Relaxed structures from a DFT study of O on Ge's site at the intrinsic stacking fault on (111) in Ge (Fd-3m)

They can include metastable forms, forms that only their symmetry keeps from distorting, and reference structures, such as a clean host or a free molecule. Many lattices were held, and may come from another functional. Learned potentials proposed many of the starting structures, and made any amorphous part.

A periodic cell with the fault and a point defect at one site (191 Ge and 1 O atoms), relaxed in r2SCAN:
192
Lattice="12.0491 -6.9566 0 0 13.9131 0 0 0 26.2725" pbc="T T T"
Ge 10.035 -3.506 0.009
Ge 3.979 -0.008 0.025
Ge 1.983 3.449 0.024
Ge 1.983 10.442 0.009
Ge 11.8 6.812 0.099
O 11.382 6.578 1.894
Ge 6.042 -3.466 2.44
Ge 8.073 -0.044 2.439
Ge 10.054 3.427 2.386
Ge 6.064 3.499 2.438
Ge 0.02 6.963 2.44
Ge 3.999 7.011 2.439
Ge 7.996 6.99 2.386
Ge 10.189 -3.623 2.467
Ge 4.03 0.024 2.478
Ge 2.038 3.475 2.477
Ge 1.959 10.634 2.467
Ge 10.068 5.812 2.959
Ge 8.075 -4.626 3.245
Ge 0.033 9.304 3.245
Ge 6.046 -1.158 3.272
Ge 10.107 -1.236 3.256
Ge 1.879 -0.855 3.28
Ge 0.2 2.054 3.28
Ge 8.061 2.299 3.251
Ge 4.075 2.351 3.26
Ge 2.021 5.812 3.272
Ge 6.022 5.83 3.252
Ge 3.985 9.369 3.257
Ge 10.169 5.87 5.525
Ge 8.072 -4.629 5.705
Ge 10.084 -1.155 5.712
Ge 2.059 -1.112 5.716
Ge 6.072 -1.137 5.724
Ge 0.067 2.337 5.717
Ge 4.047 2.336 5.721
Ge 8.074 2.341 5.704
Ge 2.052 5.825 5.724
Ge 6.065 5.82 5.704
Ge 0.028 9.303 5.705
Ge 4.043 9.309 5.713
Ge 8.138 4.697 6.427
Ge 10.101 -5.777 6.504
Ge 4.064 -2.29 6.536
Ge 8.077 -2.311 6.535
Ge 6.063 1.189 6.536
Ge 10.078 1.175 6.524
Ge 0.05 4.663 6.535
Ge 4.062 4.655 6.536
Ge 2.038 8.149 6.535
Ge 6.058 8.139 6.524
Ge 0.048 11.634 6.504
Ge 2.051 1.183 6.589
Ge 8.088 4.669 8.92
Ge 10.071 -5.792 8.969
Ge 4.041 -2.298 8.994
Ge 8.06 -2.307 8.992
Ge 2.045 1.18 9.027
Ge 6.056 1.176 8.991
Ge 10.068 1.172 8.984
Ge 0.031 4.648 8.994
Ge 4.046 4.656 8.991
Ge 2.032 8.134 8.992
Ge 6.049 8.133 8.984
Ge 0.019 11.617 8.968
Ge 6.05 -3.464 9.813
Ge 10.069 -3.473 9.806
Ge 0.026 0.015 9.815
Ge 4.051 0.017 9.83
Ge 8.061 0.013 9.813
Ge 2.04 3.499 9.83
Ge 6.074 3.507 9.781
Ge 10.067 3.497 9.797
Ge 0.025 6.971 9.813
Ge 4.042 6.975 9.813
Ge 8.063 6.969 9.797
Ge 2.027 10.457 9.806
Ge 6.037 -3.471 12.291
Ge 10.056 -3.476 12.286
Ge 0.012 0.007 12.292
Ge 4.035 0.009 12.302
Ge 8.047 0.006 12.291
Ge 2.025 3.491 12.302
Ge 6.048 3.493 12.27
Ge 10.05 3.488 12.28
Ge 0.012 6.964 12.291
Ge 4.028 6.967 12.291
Ge 8.046 6.96 12.28
Ge 2.017 10.448 12.286
Ge 10.05 -5.794 13.116
Ge 4.026 -2.313 13.122
Ge 8.047 -2.315 13.116
Ge 2.02 1.167 13.121
Ge 6.04 1.174 13.115
Ge 10.051 1.169 13.114
Ge 0.01 4.644 13.122
Ge 4.036 4.645 13.115
Ge 8.044 4.644 13.121
Ge 2.018 8.127 13.116
Ge 6.037 8.121 13.114
Ge 0.007 11.601 13.116
Ge 8.032 -2.322 15.595
Ge 12.047 -2.322 15.6
Ge 2.006 1.159 15.599
Ge 6.023 1.162 15.595
Ge 10.039 1.158 15.593
Ge 4.018 4.636 15.595
Ge 8.024 4.633 15.602
Ge 12.043 4.637 15.594
Ge 2.005 8.117 15.595
Ge 6.022 8.115 15.593
Ge 10.037 8.112 15.594
Ge 4.012 11.595 15.6
Ge 10.039 -3.485 16.421
Ge 4.015 0.001 16.425
Ge 8.03 -0.002 16.417
Ge 12.047 -0.002 16.418
Ge 2.009 3.477 16.425
Ge 6.015 3.473 16.436
Ge 10.036 3.475 16.419
Ge 4.013 6.956 16.417
Ge 8.027 6.954 16.419
Ge 12.046 6.955 16.419
Ge 2.001 10.437 16.421
Ge 6.021 10.434 16.418
Ge 10.028 -3.494 18.88
Ge 4.002 -0.007 18.888
Ge 8.019 -0.011 18.877
Ge 12.035 -0.011 18.877
Ge 1.995 3.47 18.888
Ge 5.994 3.461 18.901
Ge 10.022 3.468 18.877
Ge 8.014 6.946 18.877
Ge 12.035 6.949 18.878
Ge 4 6.95 18.877
Ge 1.988 10.432 18.88
Ge 6.008 10.429 18.877
Ge 12.039 -4.65 19.708
Ge 6.012 -1.168 19.705
Ge 10.027 -1.175 19.691
Ge 3.982 2.299 19.743
Ge 8.013 2.307 19.698
Ge 12.031 2.308 19.695
Ge 1.994 5.791 19.705
Ge 6.004 5.787 19.698
Ge 10.025 5.788 19.691
Ge 3.996 9.272 19.691
Ge 8.014 9.265 19.694
Ge 1.992 12.751 19.709
Ge 10.022 -1.186 22.15
Ge 10.015 5.781 22.148
Ge 3.984 9.272 22.15
Ge 12.029 -4.656 22.175
Ge 6.007 -1.175 22.169
Ge 3.953 2.282 22.224
Ge 8.002 2.301 22.157
Ge 12.02 2.299 22.154
Ge 1.986 5.788 22.169
Ge 5.994 5.779 22.157
Ge 8.001 9.259 22.153
Ge 1.982 12.745 22.175
Ge 8.018 -2.34 22.986
Ge 12.031 -2.334 22.986
Ge 5.995 1.144 22.993
Ge 10.011 1.13 22.96
Ge 3.988 4.62 22.993
Ge 8.008 4.623 22.967
Ge 12.022 4.621 22.964
Ge 1.982 8.113 22.986
Ge 5.985 8.105 22.96
Ge 10.013 8.1 22.963
Ge 3.994 11.586 22.986
Ge 1.931 1.115 23.098
Ge 12.036 -2.346 25.447
Ge 9.998 1.099 25.412
Ge 8.007 4.621 25.422
Ge 12.003 4.564 25.418
Ge 5.952 8.107 25.412
Ge 9.954 8.111 25.417
Ge 3.987 11.595 25.447
Ge 8.015 -2.354 25.451
Ge 5.984 1.143 25.452
Ge 3.983 4.61 25.452
Ge 1.97 8.116 25.451
Ge 1.872 1.08 25.615
Ge 10.001 3.407 26.212
Ge 7.952 6.956 26.212
Ge 7.996 -0.036 26.256
Ge 12.022 -0.02 26.253
Ge 6.008 3.468 26.255
Ge 3.968 6.941 26.257
Ge 5.995 10.42 26.254

A periodic cell with the fault and a point defect at one site (191 Ge and 1 O atoms), relaxed in r2SCAN:
192
Lattice="12.0491 -6.9566 0 0 13.9131 0 0 0 26.2725" pbc="T T T"
Ge 10.049 -3.424 0.033
Ge 7.991 6.923 0.031
O 11.386 -6.552 0.534
Ge 11.795 -6.807 2.325
Ge 6.004 -3.467 2.436
Ge 3.975 0.01 2.395
Ge 7.992 0.038 2.436
Ge 12.018 0.021 2.438
Ge 1.978 3.47 2.409
Ge 5.991 3.494 2.438
Ge 10.032 3.507 2.407
Ge 3.963 6.973 2.435
Ge 1.98 10.465 2.394
Ge 9.997 -3.405 2.48
Ge 7.947 6.958 2.478
Ge 1.87 -1.079 3.078
Ge 5.981 -1.141 3.24
Ge 3.985 2.32 3.245
Ge 12.033 2.347 3.244
Ge 8.013 2.355 3.24
Ge 1.967 5.797 3.24
Ge 3.98 9.304 3.239
Ge 8.004 -4.621 3.268
Ge 12.001 -4.56 3.278
Ge 9.996 -1.097 3.28
Ge 5.949 5.806 3.279
Ge 9.951 5.803 3.274
Ge 1.928 -1.114 5.594
Ge 8.005 -4.622 5.724
Ge 12.019 -4.619 5.731
Ge 5.992 -1.142 5.699
Ge 10.008 -1.129 5.732
Ge 3.992 2.328 5.705
Ge 8.015 2.342 5.705
Ge 12.029 2.335 5.705
Ge 1.978 5.801 5.705
Ge 5.981 5.81 5.731
Ge 10.01 5.814 5.728
Ge 3.985 9.295 5.699
Ge 10.013 -5.781 6.543
Ge 3.951 -2.281 6.469
Ge 7.999 -2.3 6.534
Ge 12.017 -2.297 6.539
Ge 1.981 1.169 6.517
Ge 6.005 1.176 6.522
Ge 10.021 1.188 6.54
Ge 3.981 4.642 6.54
Ge 7.999 4.656 6.537
Ge 12.027 4.657 6.516
Ge 1.985 8.126 6.522
Ge 5.992 8.136 6.533
Ge 3.979 -2.298 8.946
Ge 10.023 -5.788 8.998
Ge 8.011 -2.307 8.99
Ge 12.028 -2.308 8.995
Ge 1.99 1.163 8.98
Ge 6.011 1.169 8.984
Ge 10.026 1.176 8.996
Ge 3.994 4.642 8.995
Ge 8.012 4.649 8.994
Ge 12.037 4.65 8.98
Ge 1.992 8.122 8.984
Ge 6.003 8.128 8.989
Ge 12.036 -6.949 9.814
Ge 5.993 -3.46 9.792
Ge 10.021 -3.468 9.816
Ge 4.001 0.008 9.805
Ge 8.019 0.011 9.813
Ge 12.035 0.011 9.815
Ge 1.987 3.482 9.812
Ge 6.007 3.485 9.815
Ge 10.028 3.495 9.812
Ge 4 6.963 9.813
Ge 8.014 6.968 9.816
Ge 1.994 10.444 9.805
Ge 12.046 -6.954 12.291
Ge 6.016 -3.472 12.276
Ge 10.034 -3.474 12.293
Ge 4.014 0 12.286
Ge 8.032 0.004 12.291
Ge 12.045 0.003 12.292
Ge 2.001 3.478 12.29
Ge 6.021 3.482 12.291
Ge 10.039 3.487 12.29
Ge 4.014 6.957 12.29
Ge 8.027 6.962 12.292
Ge 2.008 10.438 12.286
Ge 10.036 -5.795 13.119
Ge 4.017 -2.319 13.122
Ge 8.025 -2.318 13.116
Ge 12.043 -2.318 13.121
Ge 2.006 1.159 13.117
Ge 6.023 1.161 13.113
Ge 10.039 1.165 13.118
Ge 4.01 4.636 13.118
Ge 8.029 4.642 13.121
Ge 2.006 8.116 13.113
Ge 6.02 8.122 13.116
Ge 0 11.596 13.117
Ge 10.049 -5.801 15.597
Ge 4.037 -2.33 15.603
Ge 8.043 -2.325 15.597
Ge 2.019 1.152 15.594
Ge 6.039 1.156 15.588
Ge 10.051 1.158 15.597
Ge 0.007 4.63 15.601
Ge 4.023 4.63 15.597
Ge 8.043 4.637 15.602
Ge 2.019 8.106 15.588
Ge 6.036 8.112 15.597
Ge 0.012 11.59 15.594
Ge 6.05 -3.491 16.441
Ge 10.05 -3.486 16.43
Ge 0.01 -0.004 16.418
Ge 4.036 -0.005 16.409
Ge 8.047 -0.005 16.418
Ge 2.017 3.468 16.424
Ge 6.036 3.473 16.418
Ge 10.055 3.478 16.424
Ge 4.029 6.949 16.417
Ge 0.012 6.952 16.418
Ge 8.045 6.955 16.43
Ge 2.024 10.423 16.408
Ge 6.07 -3.505 18.912
Ge 10.062 -3.494 18.895
Ge 0.021 -0.012 18.875
Ge 4.047 -0.013 18.861
Ge 8.056 -0.01 18.877
Ge 2.022 3.458 18.885
Ge 6.044 3.467 18.877
Ge 10.064 3.476 18.886
Ge 0.02 6.945 18.878
Ge 4.037 6.941 18.876
Ge 8.057 6.947 18.895
Ge 2.035 10.415 18.86
Ge 2.042 -1.178 19.654
Ge 6.052 -1.174 19.696
Ge 10.064 -1.169 19.702
Ge 0.016 2.298 19.719
Ge 4.037 2.301 19.694
Ge 8.056 2.31 19.695
Ge 2.028 5.782 19.695
Ge 6.045 5.783 19.703
Ge 10.067 5.794 19.719
Ge 0.026 9.268 19.694
Ge 4.043 9.26 19.695
Ge 8.085 -4.667 19.77
Ge 2.046 -1.181 22.095
Ge 6.057 -1.186 22.154
Ge 10.071 -1.172 22.165
Ge 0.042 2.281 22.186
Ge 4.057 2.292 22.156
Ge 8.068 2.314 22.154
Ge 2.031 5.767 22.154
Ge 6.051 5.777 22.165
Ge 10.093 5.78 22.186
Ge 0.042 9.253 22.155
Ge 4.055 9.26 22.153
Ge 8.133 -4.695 22.266
Ge 4.042 -2.333 22.968
Ge 8.069 -2.338 22.987
Ge 2.053 1.112 22.971
Ge 6.066 1.139 22.967
Ge 10.076 1.158 22.977
Ge 0.022 4.612 22.984
Ge 4.037 4.607 22.98
Ge 8.066 4.631 22.985
Ge 2.046 8.09 22.965
Ge 6.06 8.096 22.986
Ge 0.063 11.581 22.968
Ge 10.166 -5.869 23.168
Ge 4.072 -2.35 25.429
Ge 8.058 -2.293 25.439
Ge 1.874 0.845 25.407
Ge 6.038 1.161 25.418
Ge 10.102 1.235 25.433
Ge 3.98 4.546 25.436
Ge 0.029 4.609 25.444
Ge 8.071 4.627 25.444
Ge 2.013 8.104 25.416
Ge 6.017 8.087 25.439
Ge 0.206 11.864 25.402
Ge 10.066 -5.809 25.736
Ge 4.026 -0.025 26.215
Ge 1.952 3.273 26.223
Ge 10.191 3.628 26.221
Ge 2.036 10.439 26.214
Ge 6.059 -3.498 26.253
Ge 8.067 0.047 26.254
Ge 6.038 3.468 26.252
Ge 0.014 6.949 26.252
Ge 3.99 6.905 26.252

A periodic cell with the fault and a point defect at one site (191 Ge and 1 O atoms), relaxed in r2SCAN:
192
Lattice="12.0491 -6.9566 0 0 13.9131 0 0 0 26.2725" pbc="T T T"
Ge 6.025 -3.479 2.432
Ge 10.04 -3.477 2.432
Ge 4.02 -0.001 2.432
Ge 8.033 -0.001 2.43
Ge 2.011 3.479 2.432
Ge 6.026 3.477 2.43
Ge 10.041 3.474 2.432
Ge 0.001 6.955 2.432
Ge 4.017 6.955 2.43
Ge 8.031 6.956 2.432
Ge 2.01 10.431 2.432
Ge 0 13.911 2.432
Ge 2.011 -1.162 3.247
Ge 0.001 2.32 3.246
Ge 10.04 5.795 3.247
Ge 8.033 -4.638 3.251
Ge 6.028 -1.161 3.253
Ge 10.041 -1.158 3.253
Ge 4.02 2.319 3.251
Ge 8.032 2.316 3.253
Ge 2.01 5.798 3.253
Ge 6.024 5.795 3.252
Ge 0.001 9.273 3.252
Ge 4.019 9.272 3.253
Ge 8.034 -4.638 5.712
Ge 2.009 -1.16 5.705
Ge 6.028 -1.161 5.714
Ge 10.042 -1.157 5.714
Ge 0.001 2.318 5.705
Ge 4.018 2.318 5.711
Ge 8.031 2.317 5.714
Ge 2.009 5.799 5.714
Ge 6.023 5.795 5.714
Ge 10.042 5.796 5.705
Ge 0.001 9.274 5.713
Ge 4.02 9.273 5.714
Ge 10.046 -5.8 6.521
Ge 4.018 -2.32 6.526
Ge 8.038 -2.32 6.534
Ge 2.007 1.158 6.52
Ge 6.023 1.157 6.535
Ge 10.042 1.163 6.535
Ge 0.002 4.638 6.526
Ge 4.015 4.636 6.535
Ge 8.034 4.637 6.526
Ge 2.011 8.119 6.535
Ge 6.029 8.113 6.534
Ge 0.001 11.598 6.522
Ge 10.096 -5.829 8.979
Ge 4.012 -2.316 8.983
Ge 8.042 -2.323 8.996
Ge 1.955 1.128 8.976
Ge 6.017 1.154 8.996
Ge 10.042 1.17 8.997
Ge 0 4.632 8.983
Ge 4.007 4.633 8.996
Ge 8.037 4.64 8.983
Ge 2.009 8.126 8.996
Ge 6.035 8.111 8.996
Ge 0 11.657 8.979
Ge 6.025 -3.477 9.8
Ge 10.052 -3.507 9.794
Ge 3.988 0.006 9.794
Ge 8.035 0.001 9.809
Ge 1.999 3.45 9.794
Ge 6.026 3.479 9.8
Ge 10.061 3.503 9.794
Ge 0.002 6.955 9.8
Ge 4.018 6.957 9.809
Ge 8.065 6.962 9.794
Ge 1.99 10.458 9.794
Ge 0.004 0.001 9.966
Ge 10.126 -3.565 12.271
Ge 6.047 -3.489 12.273
Ge 3.899 -0.027 12.271
Ge 8.033 0 12.286
Ge 1.926 3.391 12.271
Ge 6.003 3.467 12.273
Ge 10.073 3.595 12.271
Ge 8.15 6.927 12.271
Ge 0.001 6.982 12.274
Ge 4.017 6.958 12.286
Ge 1.976 10.553 12.271
O 12.043 6.954 12.952
Ge 8.087 -2.373 13.104
Ge 4.038 -2.33 13.11
Ge 1.763 1.019 13.132
Ge 5.951 1.141 13.104
Ge 10.062 1.233 13.104
Ge 3.963 4.585 13.104
Ge 8.011 4.626 13.112
Ge 0 4.662 13.11
Ge 12.047 4.919 13.138
Ge 10.284 7.974 13.138
Ge 6.098 8.098 13.103
Ge 1.988 8.19 13.104
Ge 10.072 -5.814 15.609
Ge 4.022 -2.321 15.585
Ge 8.041 -2.327 15.579
Ge 1.978 1.143 15.604
Ge 6.013 1.158 15.579
Ge 10.046 1.173 15.579
Ge 0 4.644 15.585
Ge 4.008 4.629 15.578
Ge 8.027 4.635 15.586
Ge 2.004 8.129 15.579
Ge 6.038 8.115 15.578
Ge 0 11.632 15.609
Ge 6.032 -3.48 16.406
Ge 10.048 -3.481 16.407
Ge 4.01 -0.003 16.406
Ge 8.035 0.002 16.388
Ge 2.002 3.476 16.406
Ge 6.019 3.476 16.406
Ge 10.042 3.488 16.407
Ge 0.001 6.964 16.406
Ge 4.018 6.958 16.387
Ge 8.041 6.954 16.407
Ge 2.009 10.444 16.407
Ge 0.002 0.003 16.496
Ge 6.026 -3.48 18.863
Ge 10.044 -3.482 18.867
Ge 0 0 18.934
Ge 4.01 -0.001 18.866
Ge 8.032 0 18.851
Ge 2.004 3.474 18.866
Ge 6.021 3.476 18.863
Ge 10.042 3.483 18.867
Ge -0.001 6.96 18.863
Ge 4.016 6.956 18.851
Ge 8.037 6.955 18.867
Ge 2.006 10.44 18.867
Ge 8.035 -4.639 19.685
Ge 2.015 -1.163 19.709
Ge 6.025 -1.159 19.678
Ge 10.04 -1.159 19.678
Ge 0 2.327 19.708
Ge 4.014 2.318 19.685
Ge 8.032 2.318 19.678
Ge 2.009 5.798 19.678
Ge 6.023 5.798 19.678
Ge 10.035 5.794 19.708
Ge 0 9.278 19.686
Ge 4.017 9.274 19.678
Ge 6.025 -1.16 22.14
Ge 10.04 -1.16 22.14
Ge 4.015 2.317 22.145
Ge 8.032 2.317 22.14
Ge 2.008 5.797 22.14
Ge 6.023 5.796 22.14
Ge 0 9.275 22.146
Ge 4.016 9.274 22.14
Ge 8.033 9.274 22.145
Ge 2.013 -1.163 22.163
Ge 0 2.323 22.162
Ge 10.036 5.793 22.162
Ge 10.04 -5.797 22.972
Ge 4.022 -2.323 22.97
Ge 8.033 -2.319 22.962
Ge 2.01 1.16 22.972
Ge 6.025 1.158 22.962
Ge 10.04 1.159 22.962
Ge 0 4.643 22.969
Ge 4.016 4.637 22.962
Ge 8.028 4.634 22.968
Ge 2.009 8.115 22.962
Ge 6.024 8.114 22.962
Ge 0 11.592 22.972
Ge 8.032 -2.32 25.422
Ge 2.01 1.159 25.43
Ge 6.025 1.158 25.422
Ge 10.04 1.157 25.423
Ge 0 4.639 25.428
Ge 4.017 4.637 25.422
Ge 8.03 4.634 25.427
Ge 2.009 8.113 25.422
Ge 6.024 8.114 25.422
Ge 10.039 8.115 25.43
Ge 0 11.59 25.43
Ge 4.019 11.591 25.428
Ge 6.027 -3.481 26.245
Ge 10.041 -3.477 26.245
Ge 0.001 -0.001 26.246
Ge 4.02 -0.002 26.246
Ge 8.033 -0.001 26.243
Ge 2.01 3.48 26.245
Ge 6.024 3.476 26.244
Ge 10.04 3.475 26.245
Ge 0.001 6.957 26.245
Ge 4.017 6.955 26.243
Ge 8.031 6.955 26.245
Ge 2.011 10.431 26.245

A periodic cell with the fault and a point defect at one site (191 Ge and 1 O atoms), relaxed in r2SCAN:
192
Lattice="12.0491 -6.9566 0 0 13.9131 0 0 0 26.2725" pbc="T T T"
Ge -0.001 0 2.448
Ge 8.034 -0.002 2.441
Ge 10.037 3.478 2.447
Ge 4.014 6.96 2.441
Ge 8.029 6.955 2.447
Ge 6.03 -3.481 2.452
Ge 10.044 -3.483 2.453
Ge 4.013 0.002 2.455
Ge 2.007 3.476 2.455
Ge 6.009 3.47 2.463
Ge 0 6.965 2.453
Ge 2.005 10.442 2.454
Ge 2.003 -1.153 3.282
Ge 6.025 -1.159 3.264
Ge 10.042 -1.161 3.264
Ge 0.002 2.313 3.281
Ge 3.998 2.309 3.307
Ge 8.027 2.315 3.264
Ge 12.046 2.329 3.282
Ge 2.008 5.799 3.264
Ge 6.018 5.796 3.264
Ge 10.039 5.798 3.267
Ge 4.015 9.278 3.264
Ge 8.039 9.27 3.281
Ge 6.019 -1.162 5.724
Ge 10.038 -1.167 5.723
Ge 8.017 2.31 5.723
Ge 12.038 2.327 5.749
Ge 2.003 5.795 5.724
Ge 6.008 5.789 5.723
Ge 10.03 5.792 5.731
Ge 4.007 9.278 5.723
Ge 8.033 9.264 5.748
Ge 12.045 -4.649 5.75
Ge 3.977 2.297 5.786
Ge 1.995 12.757 5.75
Ge 4.012 -2.317 6.547
Ge 8.028 -2.322 6.545
Ge 10.028 1.152 6.54
Ge -0.001 4.634 6.546
Ge 8.018 4.63 6.533
Ge 2.002 8.115 6.545
Ge 6.011 8.11 6.54
Ge 6.013 1.151 6.559
Ge 4.003 4.632 6.559
Ge 12.036 4.655 6.58
Ge 10.048 8.098 6.579
Ge 1.957 1.13 6.655
Ge 4.01 -2.308 9.001
Ge 8.017 -2.325 9.001
Ge 6.001 1.148 9.016
Ge 10.017 1.13 8.993
Ge 0.007 4.626 9.001
Ge 3.995 4.622 9.016
Ge 8.008 4.623 8.984
Ge 1.995 8.106 9.001
Ge 5.987 8.109 8.993
Ge 12.019 4.609 9.057
Ge 10 8.104 9.055
Ge 1.925 1.111 9.165
Ge 10.038 -3.472 9.811
Ge 8.015 -0.014 9.832
Ge 12.036 -0.008 9.817
Ge 9.999 3.443 9.811
Ge 6.009 3.469 9.825
Ge 3.996 6.947 9.831
Ge 7.981 6.937 9.81
Ge 2.013 10.428 9.812
Ge 6.012 10.427 9.817
Ge 4.004 -0.005 9.877
Ge 1.998 3.469 9.876
Ge 11.904 6.874 10.062
O 11.377 6.57 11.963
Ge 10.141 -3.557 12.272
Ge 6.046 -3.461 12.288
Ge 8.08 -0.021 12.304
Ge 3.996 0.056 12.345
Ge 2.048 3.428 12.344
Ge 6.015 3.471 12.3
Ge 10.025 3.494 12.273
Ge 8.038 6.932 12.272
Ge 0.027 6.963 12.288
Ge 4.023 7.005 12.303
Ge 1.991 10.559 12.273
Ge 11.964 4.86 12.964
Ge 10.191 7.929 12.962
Ge 8.101 -2.373 13.116
Ge 4.047 -2.272 13.117
Ge 1.863 1.073 13.082
Ge 6.052 1.147 13.131
Ge 10.085 1.172 13.123
Ge 0.058 4.637 13.117
Ge 8.017 4.627 13.111
Ge 4.02 4.664 13.131
Ge 6.058 8.144 13.123
Ge 1.996 8.199 13.117
Ge 10.142 -5.84 15.499
Ge 2.083 1.2 15.543
Ge 0.016 11.698 15.5
Ge 4.049 -2.304 15.59
Ge 8.071 -2.318 15.587
Ge 6.056 1.166 15.6
Ge 10.08 1.184 15.593
Ge 8.042 4.64 15.582
Ge 0.032 4.654 15.589
Ge 4.039 4.658 15.6
Ge 2.03 8.145 15.588
Ge 6.067 8.134 15.593
Ge 6.057 -3.462 16.416
Ge 10.083 -3.503 16.363
Ge 4.046 0.012 16.422
Ge 8.072 0.011 16.411
Ge 0.093 0.05 16.441
Ge 2.035 3.494 16.422
Ge 6.042 3.486 16.421
Ge 10.082 3.522 16.371
Ge 0.032 6.972 16.416
Ge 4.048 6.981 16.41
Ge 8.094 6.967 16.37
Ge 2.01 10.479 16.364
Ge 10.071 -3.491 18.839
Ge 10.074 3.503 18.844
Ge 8.072 6.97 18.844
Ge 2.014 10.464 18.84
Ge 6.05 -3.465 18.872
Ge 0.029 0.014 18.893
Ge 4.042 0.009 18.878
Ge 8.062 0.007 18.869
Ge 2.031 3.493 18.877
Ge 6.047 3.489 18.874
Ge 0.026 6.969 18.872
Ge 4.039 6.975 18.869
Ge 8.06 -4.631 19.681
Ge 10.068 -1.166 19.673
Ge 2.035 -1.147 19.701
Ge 6.052 -1.148 19.696
Ge 0.026 2.332 19.701
Ge 4.038 2.329 19.695
Ge 8.065 2.334 19.675
Ge 2.033 5.812 19.696
Ge 6.055 5.815 19.675
Ge 10.067 5.81 19.693
Ge 0.021 9.292 19.681
Ge 4.027 9.299 19.674
Ge 8.051 -4.632 22.145
Ge 10.06 -1.16 22.142
Ge 8.054 2.329 22.143
Ge 6.045 5.809 22.142
Ge 0.015 9.287 22.146
Ge 4.026 9.291 22.142
Ge 2.027 -1.153 22.161
Ge 6.045 -1.152 22.157
Ge 0.016 2.33 22.161
Ge 4.033 2.328 22.155
Ge 2.026 5.809 22.157
Ge 10.055 5.805 22.156
Ge 10.056 -5.789 22.975
Ge 4.035 -2.31 22.982
Ge 8.052 -2.315 22.972
Ge 2.025 1.168 22.977
Ge 6.044 1.17 22.971
Ge 10.058 1.163 22.963
Ge 0.018 4.648 22.982
Ge 4.036 4.648 22.971
Ge 8.046 4.645 22.977
Ge 2.022 8.13 22.973
Ge 6.037 8.128 22.963
Ge 0.015 11.603 22.976
Ge 10.048 -5.794 25.437
Ge 4.027 -2.314 25.445
Ge 8.045 -2.317 25.436
Ge 2.016 1.165 25.438
Ge 6.033 1.165 25.435
Ge 10.049 1.162 25.429
Ge 0.01 4.645 25.445
Ge 4.025 4.644 25.435
Ge 8.034 4.639 25.442
Ge 2.015 8.126 25.436
Ge 6.031 8.122 25.428
Ge 0.006 11.599 25.437
Ge 6.037 -3.476 26.261
Ge 10.051 -3.477 26.263
Ge 0.007 0.005 26.258
Ge 4.024 0.007 26.263
Ge 8.042 0.003 26.252
Ge 2.018 3.482 26.263
Ge 6.024 3.479 26.269
Ge 10.047 3.481 26.256
Ge 0.008 6.967 26.261
Ge 4.023 6.964 26.252
Ge 8.037 6.961 26.256
Ge 2.014 10.444 26.263
